Computed values

1. cesium potassium selenide CsKSe (space group F4̄3m): r2SCAN+D4 isotropic shear modulus μ (Hill approximation) 4.59 GPa, Hill-averaged Young's modulus 12.51 GPa, single-crystal elastic constant C11 24.90 GPa, single-crystal elastic constant C12 10.50 GPa, single-crystal elastic constant C44 3.37 GPa
2. MgAg₂SiS₄ (space group Pmn2₁): PBE lowest optical phonon frequency at Γ (imaginary shown as negative) 34.63 1/cm
3. SnPbSeTe (space group Pm): rVV10 ΔE_f -0.42 eV atom⁻¹
4. Li2MgSn (space group P63/mmc): PBEsol single-crystal elastic constant C44 15.24 GPa, ν_H 0.204, polycrystalline longitudinal elastic wave velocity v_l 4.576 km s⁻¹, polycrystalline transverse sound velocity 2.791 km s⁻¹, Debye temperature (elastic) 331.3 K
5. ScNO₄ (space group I4₁/amd): r²SCAN (remark: doubtful: it includes the strain energy of another functional's geometry) ΔE_f -1.48 eV atom⁻¹
6. gallium aluminum oxide GaAlO₃ (space group R3): PBE energy relative to the R32 ordering -0.154 meV atom⁻¹
7. niobium iron germanide NbFe₆Ge₆ (space group P6/mmm), sheared by +3% between the [11̄00] and [0001] axes: PET-OMat-S (machine-learned potential) E(ε) − E(0) 2.673 meV atom⁻¹, shear stress σ_s 2.076 GPa
8. magnesium zinc oxide Mg₂Zn₃O₅ (space group I4̄m2), uniaxial strain ε = -0.75% along [001]: PBEsol (remark: doubtful: the differences between the cells may be largely numerical noise or rounding) electron band mass 0.24 m0
9. ZnSnPSb (space group I2₁2₁2₁): SevenNet-l3i5 (machine-learned potential) average volume per atom 27.7 A^3/atom
10. lanthanum yttrium oxide La₅YO₉ (space group Cm): r²SCAN electron band mass 1.33 m0
11. ReMn5Pt2 (space group P4/mmm): LDA (remark: doubtful: it includes the strain energy of another functional's geometry) ΔE_f -0.03 eV atom⁻¹
12. Y2Sc3AlN6 (space group Cm): r²SCAN directionally averaged hole effective mass (harmonic mean) 0.517 m0
13. In₄NPAs₂ (space group Pm): PBE lowest optical phonon frequency at Γ (imaginary shown as negative) 43.80 1/cm
14. tin tungsten oxide SnWO₅ (space group I4mm), at a pressure of 20 GPa: PBE+SOC average volume per atom 15.1 A^3/atom
15. GeBiSbTe4, sheet: AM05 (remark: doubtful) EA 4.69 eV
16. monoclinic Ga2S3 (space group Cc): rev-vdW-DF2 calculated band gap 1.78 eV [lab value: band gap 3.2 eV]